compound, theory, remark, enthalpy of reaction at 298 K [eV]
reaction RhCp(CO)2(g) + 5/2 N2O(g) → Rh(s) + 3/4 CpH(g) + CO2(g) + 9/4 CO(g) + 5/2 N2(g) + 1/4 H2O(g), ωB97M-V with measured sublimation enthalpies, this method missed its lab check, -7.27
MoO2Cl2(g) + 3 CH3CH(CH3)OH(g) → Mo(s) + 3 CH3C(CH3)O(g) + 2 HCl(g) + 2 H2O(g), ωB97M(2) with measured sublimation enthalpies, the same calculation in ωB97M-V missed its lab check, 1.63